MgCdCu₄O₆ in Pmm2 by DFT-HSE06 → E_f -0.87 eV atom⁻¹
ordered Mg₀.₅Zn₀.₅S in I4₁/amd by PET-OMAD-S (machine-learned potential) → E_f -1.02 eV atom⁻¹
Mg2Zn2HfSnO8 in C2/m by DFT-PBEsol → E_f -2.31 eV atom⁻¹
Pd₄ZnGaP in P4/mmm by DFT-HSE06 → E_f -0.63 eV atom⁻¹
CdZn₃SeTe₂S in Pm by r2SCAN+SOC → E_f -0.67 eV atom⁻¹
Cu₂GaAlS₃Se in P1 by DFT-r2SCAN → E_f -0.81 eV atom⁻¹
Cs2La2ZnCdS6 in Amm2 by WC (remark: doubtful: it includes the strain energy of another functional's geometry) → E_f -1.67 eV atom⁻¹
LaZrCo₂Pb₂ in P-3m1 by DFT-HSE06 → E_f -0.15 eV atom⁻¹
MgScTi in P3m1 by optPBE-vdW → E_f 0.08 eV atom⁻¹
Ti₂Ni₂Pd in C2/m by DFT-HSE06 (remark: doubtful: it includes the strain energy of another functional's geometry) → E_f -0.41 eV atom⁻¹
ScRbO2 in R-3m by DFT-PBEsol → E_f -2.50 eV atom⁻¹
Be2Zn3CdSe2S2Te2 in P1 by DFT-HSE06 → E_f -0.74 eV atom⁻¹
Ta₂VC₃ in P4/mmm by PET-OMat-S (machine-learned potential) → E_f -0.55 eV atom⁻¹
gamma-Y2Si2O7 in P21/c by DFT-PBEsol → E_f -3.30 eV atom⁻¹
In₃GaTe₂SeS in Cm by LAK (remark: doubtful: it includes the strain energy of another functional's geometry) → E_f -0.58 eV atom⁻¹
TaNbV2C2 in P3m1 by r2SCAN-L (remark: doubtful: it includes the strain energy of another functional's geometry) → E_f -0.54 eV atom⁻¹
Ba₅Bi₂OSe in P4/mmm by DFT-PBEsol → E_f -1.58 eV atom⁻¹
ZrW₂C in P6₃/mmc by DFT (LDA) (remark: doubtful: it includes the strain energy of another functional's geometry) → E_f 0.04 eV atom⁻¹
FeIr₂Al₃ in P4/mmm by MACE-MPA-0 (machine-learned potential) → E_f -0.77 eV atom⁻¹
AgIn3Ga2S4Se4 in P-4 by PBEsol+D3 (remark: doubtful: it includes the strain energy of another functional's geometry) → E_f -0.54 eV atom⁻¹
Sc₃Ru₂Rh in P-3m1 by optB88-vdW (remark: doubtful: it includes the strain energy of another functional's geometry) → E_f -0.80 eV atom⁻¹
CGe₇ in Pmm2 by DFT-HSE06 → E_f 0.29 eV atom⁻¹
ordered Zn₀.₅Cd₀.₅Cl₂ in P222₁ by DFT-r2SCAN → E_f -1.33 eV atom⁻¹
CuAu₂In₄ in R-3m by r2SCAN+rVV10 → E_f -0.20 eV atom⁻¹
Ba₄SrN₂S₂ in C2/m by DFT-r2SCAN → E_f -1.34 eV atom⁻¹
Zr₂ZnAl₃ in R-3m by DFT-PBEsol → E_f -0.53 eV atom⁻¹
MgSc2Zn in P4mm by vdW-DF2 → E_f -0.15 eV atom⁻¹
YBr₂Cl in P1 by rVV10 → E_f -2.29 eV atom⁻¹
Zr₂Cd in I4/mmm by DFT (LDA) → E_f -0.17 eV atom⁻¹
Ca₄Ag₃AuSb₄ in Imm2 by DFT-r2SCAN → E_f -0.82 eV atom⁻¹
ZrCdGa₂ in P4/mmm by MS-PBEl → E_f -0.44 eV atom⁻¹
AgSbSe2 in Pnma by MACE-MPA-0+D3(BJ) (machine-learned potential) → E_f -0.18 eV atom⁻¹; vs lab value: AgSbSe2 (Fm-3m): formation enthalpy = -91 kJ/mol, or -0.236 eV/atom (298 K, EMF)